compound  space group  case  functional  remark  result
Ba2AgSi  -  (11-20) film, about 9 Å thick (on the ordered crystal's own axes), with Au for the outermost Ag  WC  -  work function 2.5 eV
Ag2CdGeSe2Te2  Fmm2  (110) face, 15.3-Å-thick slab  HISS+SOC  -  E_vac − E_CBM 4.0 eV
Mn2Ge  P63/mmc  (10-10) face, 10.7-Å-thick slab  DFT (PBEsol)  -  electronic DOS in a window of about ±0.2 eV centered on the Fermi energy 0.942 states/eV per atom; spin polarization near the Fermi level -6.02 %; maximum site-projected spin moment 3.384 μB
Ga2BP3  P3m1  -  PET-OMat-S (machine-learned potential)  -  K0 94 GPa
YPt3As  I4mm  -  MACE-MPA-0 (machine-learned potential)  -  enthalpy of formation -0.8 eV atom⁻¹
Rb2OsF6  Fm-3m  -  OFR2  -  electronic DOS in a window of about ±0.4 eV centered on the Fermi energy 0.464 states/eV per atom; spin polarization near the Fermi level -99.90 %; maximum site-projected spin moment 1.540 μB
stannite Cu2CdSiTe4  I-42m  substitutional manganese on the copper site, 1 out of 8  r2SCAN meta-GGA  -  lattice parameter along the a axis 6.187 Å; c 11.92 Å; average distance from the impurity site to the 4 nearest atoms 2.690 Å; change in average atomic volume 1.789 %
BaSr2Ca4  P3m1  neutral missing barium atom, 28-atom supercell, referenced to the pure elements  r2SCAN meta-GGA  -  defect formation energy 0.9 eV
TaMn4Zn  F-43m  neutral zinc antisite on the tantalum site, 24 atoms per supercell  BLYP  -  spin polarization near the Fermi level 14.73 %
ordered In0.5Al0.5Ag3  P4/mmm  -  r2SCAN meta-GGA  -  lattice parameter along the a axis 5.881 Å; c 4.052 Å; ρ_calc 9.348 g cm⁻³; mean NN distance 2.875 Å; mean separation ⟨d⟩ between aluminum and its 12 closest neighbors 2.885 Å
Sr6ZnIn  C2/m  -  HISS  -  electronic DOS in a window of about ±0.4 eV centered on the Fermi energy 0.706 states/eV per atom
MnFe3Ni4  P2/m  neutral missing nickel atom (next to 4 Fe, 4 Mn and 4 Ni), 32-atom supercell, referenced to the pure elements  DFT (PBEsol)  -  defect formation energy 2.4 eV
TaW3N4  P-6m2  -  PET-OMat-S (machine-learned potential)  -  min. optical phonon freq. at Γ (imag. as negative) 56.77 cm⁻¹
AgAsSe  Pnma  -  r2SCAN meta-GGA  doubtful  real refractive index (589 nm) 3.410
MgCd6HgTe8  P1  neutral native mercury interstitial, 32 atoms per supercell  HLE17  -  theoretical maximum gap around the Fermi energy 0.789 eV; theoretical energy gap between occupied and unoccupied states 0.789 eV
Cu2Sb-type MnAlGe  P4/nmm  substitutional magnesium on the aluminum site, 1 out of 8  r2SCAN meta-GGA  -  electronic DOS in a window of about ±0.4 eV centered on the Fermi energy 0.349 states/eV per atom; spin polarization near the Fermi level 22.95 %; net spin magnetic moment per cell 18.3 μB; maximum site-projected spin moment 2.590 μB